Computed values

calcite-type AlBO3 in R-3c
functional: r2SCAN, fully quasi-harmonic
mean linear thermal expansion at 300 K in the full quasi-harmonic approximation by r2SCAN: 5.4 10⁻⁶/K